First-principles data

crystal	symmetry	case	functional	nearest-neighbor distance averaged over all atoms [Å]	shortest bond length from Se to its first coordination sphere [Å]	maximum first-shell bond length around selenium [Å]
InGaSe2	R3m	(0001) biaxial strain, ε∥ = +3%, ε⊥ = 0	PBE+D3(BJ)	2.602	2.556	2.658